First-principles data

An In atom (with a share of the trapped electrons; neighbours O at 2.12, 2.29 and 2.41 Å; nearest metal Ga at 3.07 Å; 4.04 Å from the defect) at interstitial H (charge -1; as a hydroxyl; nearest metals Ga at 2.4 Å, Zn at 2.5 Å, Ga at 3.1 Å, Ga at 3.6 Å and Zn at 3.6 Å) in InGaZnO4 in a low-density amorphous state at 5.24 g/cm³ was studied in LAK ΔSCF on r²SCAN geometries (remark: not checked against measurements; a learned potential made the glass; it may ionize in a larger cell; metals trap two of the electrons, and in HSE06 such forms are almost never as stable as charge +1; includes a lasting rearrangement of the glass; without the cell's charged background, about 0.2 eV higher per unit of positive charge), where its core-level In 3d binding-energy shift (relative to its element's mean in the defect-free film) equals -0.57 eV.